| Formula | Space group | System | Method | Remark | Result |
|---|---|---|---|---|---|
| Y3Ge5 | Fdd2 | r2SCAN structure, axes a < c < b | LAK | - | areal ballistic conductance for transport normal to the (111) plane 0.234 ×10¹⁵ S/m² |
| InLi₂Mg | Fm-3m, No. 225 | - | r2SCAN | not checked against measurements | areal ballistic conductance for transport normal to the (001) plane 0.619 ×10¹⁵ S/m²; areal ballistic conductance for transport normal to the (110) plane 0.642 ×10¹⁵ S/m²; areal ballistic conductance for transport normal to the (111) plane 0.665 ×10¹⁵ S/m²; ballistic conductance per area, mean over all planes 0.644 ×10¹⁵ S/m² |
| C36 Cr₂Ti | - | crystal structure from r2SCAN | PBEsol | - | areal ballistic conductance for transport normal to the (0001) plane 0.421 ×10¹⁵ S/m²; areal ballistic conductance for transport normal to the (10-10) plane 0.467 ×10¹⁵ S/m²; areal ballistic conductance for transport normal to the (11-20) plane 0.472 ×10¹⁵ S/m²; areal ballistic conductance for transport normal to the (10-11) plane 0.473 ×10¹⁵ S/m² |
| C15 CaPt₂ | Fd-3m, No. 227 | crystal structure from r2SCAN | LAK | - | areal ballistic conductance for transport normal to the (001) plane 0.669 ×10¹⁵ S/m²; areal ballistic conductance for transport normal to the (110) plane 0.689 ×10¹⁵ S/m²; areal ballistic conductance for transport normal to the (111) plane 0.649 ×10¹⁵ S/m² |
| CaInPt | Pnma, No. 62 | r2SCAN cell and atomic positions, with c > a > b | LAK | - | areal ballistic conductance for transport normal to the (111) plane 0.506 ×10¹⁵ S/m² |
| ZrGa2 | Cmmm | r2SCAN structure, axes a < c < b | r2SCAN + SOC | - | areal ballistic conductance for transport normal to the (001) plane 0.311 ×10¹⁵ S/m²; areal ballistic conductance for transport normal to the (100) plane 0.466 ×10¹⁵ S/m²; areal ballistic conductance for transport normal to the (010) plane 0.416 ×10¹⁵ S/m²; areal ballistic conductance for transport normal to the (110) plane 0.467 ×10¹⁵ S/m²; areal ballistic conductance for transport normal to the (101) plane 0.421 ×10¹⁵ S/m²; areal ballistic conductance for transport normal to the (011) plane 0.325 ×10¹⁵ S/m² |
| BaGe₂Ni₂ | I4/mmm, No. 139 | crystal structure from r2SCAN | HSE06 | - | areal ballistic conductance for transport normal to the (001) plane 0.275 ×10¹⁵ S/m²; areal ballistic conductance for transport normal to the (100) plane 0.624 ×10¹⁵ S/m²; areal ballistic conductance for transport normal to the (110) plane 0.573 ×10¹⁵ S/m²; areal ballistic conductance for transport normal to the (101) plane 0.621 ×10¹⁵ S/m²; areal ballistic conductance for transport normal to the (111) plane 0.575 ×10¹⁵ S/m² |
| NbAu2 | P6/mmm | r2SCAN structure | PBEsol | the lattice has imaginary phonons at 295 K in one or more functionals | areal ballistic conductance for transport normal to the (0001) plane 0.626 ×10¹⁵ S/m²; areal ballistic conductance for transport normal to the (10-10) plane 0.266 ×10¹⁵ S/m²; areal ballistic conductance for transport normal to the (11-20) plane 0.271 ×10¹⁵ S/m²; areal ballistic conductance for transport normal to the (10-11) plane 0.567 ×10¹⁵ S/m² |
| La₅PPb₃ | P6₃/mcm, No. 193 | crystal structure from r2SCAN | HSE06 | its Fermi surface is small, so slight doping could change this greatly; this method found a gap on its coarse mesh, which may be false | areal ballistic conductance for transport normal to the (0001) plane 0.0228 ×10¹⁵ S/m²; areal ballistic conductance for transport normal to the (10-10) plane 0.0202 ×10¹⁵ S/m²; areal ballistic conductance for transport normal to the (11-20) plane 0.0204 ×10¹⁵ S/m²; areal ballistic conductance for transport normal to the (10-11) plane 0.0220 ×10¹⁵ S/m² |
| In₂IrLi | Fm-3m, No. 225 | - | r2SCAN + SOC | not checked against measurements | areal ballistic conductance for transport normal to the (001) plane 0.737 ×10¹⁵ S/m²; areal ballistic conductance for transport normal to the (110) plane 0.732 ×10¹⁵ S/m²; areal ballistic conductance for transport normal to the (111) plane 0.747 ×10¹⁵ S/m²; ballistic conductance per area, mean over all planes 0.738 ×10¹⁵ S/m² |
| Heusler Pd₂ScSn | Fm-3m, No. 225 | crystal structure from r2SCAN | r2SCAN | - | areal ballistic conductance for transport normal to the (001) plane 0.503 ×10¹⁵ S/m²; areal ballistic conductance for transport normal to the (110) plane 0.544 ×10¹⁵ S/m²; areal ballistic conductance for transport normal to the (111) plane 0.560 ×10¹⁵ S/m² |
| NbPV | Pnma, No. 62 | r2SCAN cell and atomic positions, with c > a > b | HSE06 | - | areal ballistic conductance for transport normal to the (001) plane 0.575 ×10¹⁵ S/m²; areal ballistic conductance for transport normal to the (100) plane 0.704 ×10¹⁵ S/m²; areal ballistic conductance for transport normal to the (010) plane 0.621 ×10¹⁵ S/m²; areal ballistic conductance for transport normal to the (110) plane 0.638 ×10¹⁵ S/m²; areal ballistic conductance for transport normal to the (101) plane 0.652 ×10¹⁵ S/m²; areal ballistic conductance for transport normal to the (011) plane 0.614 ×10¹⁵ S/m² |
| OsTaTe₄ | Pmn2₁, No. 31 | r2SCAN-optimized geometry with lattice parameters a < b < c | LAK | without dispersion, so weakly bound layers or chains may lie too far apart | areal ballistic conductance for transport normal to the (111) plane 0.181 ×10¹⁵ S/m² |
| A15 Mo3Al | Pm-3n | - | PBEsol | not checked against measurements | areal ballistic conductance for transport normal to the (001) plane 0.553 ×10¹⁵ S/m²; areal ballistic conductance for transport normal to the (110) plane 0.489 ×10¹⁵ S/m²; areal ballistic conductance for transport normal to the (111) plane 0.497 ×10¹⁵ S/m²; ballistic conductance per area, mean over all planes 0.514 ×10¹⁵ S/m² |
| β-CuPd | - | crystal structure from r2SCAN | LAK | - | areal ballistic conductance for transport normal to the (001) plane 0.742 ×10¹⁵ S/m²; areal ballistic conductance for transport normal to the (110) plane 0.639 ×10¹⁵ S/m²; areal ballistic conductance for transport normal to the (111) plane 0.672 ×10¹⁵ S/m² |
| LuNaO₈Pd₆ | Pm-3, No. 200 | crystal structure from r2SCAN | r2SCAN | it has a gap, or nearly one, in some functional, so may be no metal | areal ballistic conductance for transport normal to the (001) plane 0.0803 ×10¹⁵ S/m²; areal ballistic conductance for transport normal to the (110) plane 0.0855 ×10¹⁵ S/m²; areal ballistic conductance for transport normal to the (111) plane 0.0861 ×10¹⁵ S/m² |